Calculated properties

Calculations on IrSi2 (space group Fm-3m) with PBEsol with the coupling to phonons yield a Sommerfeld coefficient of 4.13 mJ/(mol K²).
Calculations on Ti3Nb3HgIn (space group R3) with PBEsol with the coupling to phonons yield a Sommerfeld coefficient of 67.93 mJ/(mol K²).
With PBEsol with the coupling to phonons, we obtain for In1 Nb1 Zr2 (space group P4/mmm) a Sommerfeld coefficient of 14.73 mJ/(mol K²).
Calculations on La1 Pb2 (space group Cmmm) with PBEsol with the coupling to phonons yield a Sommerfeld coefficient of 5.56 mJ/(mol K²).
Calculations on LiMg2Pt (space group Fm-3m) with PBEsol with the coupling to phonons yield a Sommerfeld coefficient of 4.50 mJ/(mol K²).
Calculations on CuS (space group Cm) with PBEsol with the coupling to phonons yield a Sommerfeld coefficient of 1.71 mJ/(mol K²).
With PBEsol with the coupling to phonons, we obtain for La2 Li1 Mg3 (space group P6_3/mmc) a Sommerfeld coefficient of 32.43 mJ/(mol K²).
With PBEsol with the coupling to phonons, we obtain for As3 Bi1 Pd4 (space group Imm2) a Sommerfeld coefficient of 10.41 mJ/(mol K²).
Calculations on As1 Ge2 Li3 Sc3 (space group P-62m) with PBEsol with the coupling to phonons yield a Sommerfeld coefficient of 31.89 mJ/(mol K²).
With PBEsol with the coupling to phonons, we obtain for Lu2 Mg2 Ru1 (space group I4/mmm) a Sommerfeld coefficient of 6.88 mJ/(mol K²).
Calculations on A15 Mo3Ge (space group Pm-3n) with PBEsol with the coupling to phonons yield a Sommerfeld coefficient of 6.75 mJ/(mol K²).
Calculations on Be1 Sc1 Si1 (space group P-6m2) with PBEsol with the coupling to phonons yield a Sommerfeld coefficient of 3.60 mJ/(mol K²).